Computed values

formula & symmetry & case & method & remark & result \\
\hline
amorphous In-Ga-Zn oxide (In:Ga:Zn = 4:1:1) & - & In atom (neighbours O at 2.09, 2.13, 2.15, 2.20 and 2.26 Å; nearest metal Zn at 3.15 Å; 2.28 Å from the defect) at an O vacancy with one H 2.9 Å away (charge 0; as H on metal; the missing O was bonded to 3 In and 1 Zn; the metals nearest to the vacant site are In at 2.1 Å, In at 2.2 Å, Zn at 2.3 Å, In at 2.3 Å and In at 3.6 Å) & r²SCAN & not checked against measurements; a learned potential made the glass; it may ionize in a larger cell; this method's Ga and In couplings were 30 to 70% too small in two measured radicals; the isotropic part lacks core polarization; this form is never the stable one in HSE06 & isotropic ¹¹⁵In hyperfine coupling 225 MHz; principal ¹¹⁵In hyperfine value (smallest in size) 221 MHz; principal ¹¹⁵In hyperfine value (middle in size) 221 MHz; principal ¹¹⁵In hyperfine value (largest in size) 233 MHz \\
hydroxylated monoclinic ZrO2(001), with 7.5 bridging OH per nm² & - & reaction O-Ti(OiPr)3* + H2O → O-Ti(OH)(OiPr)2* + iPrOH (co-reactant's ligand exchange; following O-H* + Ti(OiPr)4 → O-Ti(OiPr)3* + iPrOH; the grafted Ti is bonded to two O and one OH of the surface), 1.07 nm² cell & r2SCAN+rVV10 & this method missed its lab check on barriers; a lower path may exist; the barrier may be largely the molecule's release from another site & activation barrier (from the adsorbed state) 1.47 eV; transition-state energy (relative to the separated reactants) 0.48 eV; reverse barrier (from the adsorbed products) 1.26 eV \\
amorphous indium-gallium oxide (1:2 In:Ga) & - & O atom (bonded to 2 In and 1 Ga; 3.83 Å from the defect) at an O vacancy holding one H (charge -1; as H on metal; the missing O was bonded to 2 In and 1 Ga; nearest metals In at 1.9 Å, In at 1.9 Å, Ga at 1.9 Å, In at 3.3 Å and Ga at 3.5 Å) & r²SCAN & not checked against measurements; a learned potential made the glass; metals trap two of the electrons, and in HSE06 such forms are almost never as stable as charge +1; without the cell's charged background, about 0.2 eV higher per unit of positive charge; with the core hole its sign may differ & initial-state O 1s binding-energy shift (relative to its element's mean in the defect-free film) 0.37 eV; initial-state O 1s binding-energy shift (relative to the same atom without the defect) 0.10 eV \\
α-alumina & #167 & $\mathrm{Hf_{Al}}$–$\mathrm{Ge_{Al}}$ pair, charge -1, spin 1/2, about C3 symmetry, nucleus: Hf with 6 O at 2.00 to 2.17 Å, part of the defect, 2.7 Å from the atom with the most spin & DD-PBE0 on HSE06 geometries & the isotropic part lacks core polarization & isotropic ¹⁷⁷Hf hyperfine coupling a 73.2 MHz; axial ¹⁷⁷Hf hyperfine coupling b (A∥ = a + 2b) 5.20 MHz \\
O vacancy near the interface of monoclinic-phase HfO$_2$(001) on an amorphous SiO$_2$ layer & - & 2.6 Å into the monoclinic HfO2 from interface 2, total charge +1, reaction: H in the O vacancy → the vacancy + H on a nearby anion & r²SCAN & one path at one site in one model; only H's modes are counted; not checked against measurements & zero-point correction to the forward barrier (with hydrogen) 0.024 eV; zero-point correction to the forward barrier (with deuterium) 0.017 eV; zero-point correction to the reverse barrier (with hydrogen) -0.095 eV; zero-point correction to the reverse barrier (with deuterium) -0.067 eV; zero-point correction to the reaction energy (with hydrogen) 0.119 eV; zero-point correction to the reaction energy (with deuterium) 0.084 eV \\
CpH adsorbed on Al/Cu-terminated η2-CuAl(001) (axes b < c < a) & - & - & rev-vdW-DF2 & this method missed its lab check on binding energies & harmonic free energy of adsorption at 10 Pa (200 °C) -0.27 eV; harmonic free energy of adsorption at 10 Pa (300 °C) 0.01 eV; harmonic free energy of adsorption at 10 Pa (400 °C) 0.29 eV \\
oxidative addition reaction RuCl2(CO)2 + CH4 → RuH(CH3)Cl2(CO)2 in the gas phase & - & - & PBE0-D3(BJ)//ωB97X-D3(BJ) & the same calculation in ωB97M-V missed its lab check on activation energies; a lower saddle may exist & transition-state enthalpy at 298 K (relative to the separated reactants, singlet path, step 2 of 2) 124.4 kJ/mol \\
loss of one H atom from adsorbed CHCHCHC to the Pt(111) surface, leaving CCHCHC* and H* & - & - & r2SCAN+rVV10//rev-vdW-DF2 & not checked against measurements & reaction energy (each species adsorbed separately) -0.39 eV \\